First-principles data

A substitutional Pb impurity at the In site in GaInO₄Zn [No. 160] (site fraction 1/4) was studied in LDA (remark: doubtful: the k-mesh, or the interpolation on it, may be too coarse), where its net spin moment of the cell equals 0.124 μB and its largest spin moment on one atom equals 0.029 μB.
Within HSE06, a (100) film of CoZnSn (about 10 Å thick (on the ordered crystal's own axes), with Cu for the outermost Co) is found to have a computed band gap of 0.0 eV.